Simulation summary

Formula & Case & Theory & Remark & Areal density of contacts from the film's Hf to the electrode's W [per nm²] & Shortest length of contacts from the film's Hf to the electrode's W [Å] & Mean length of contacts from the film's Hf to the electrode's W [Å] \\
\hline
a shorted capacitor of polar (Pca21) Hf0.5Zr0.5O2 (001) between W(110) electrodes & 8 cation planes thick, ordered alloy, bcc W strained to fit the film, abrupt single-domain model, polarization counted from cubic fluorite, with Ru in place of the metal of the electrode's first plane at its top interface, polarized toward the top interface, at the interface that the polarization points away from & r2SCAN+rVV10 & not checked against measurements; an electrode reconstructed & 13.9 & 2.95 & 3.49 \\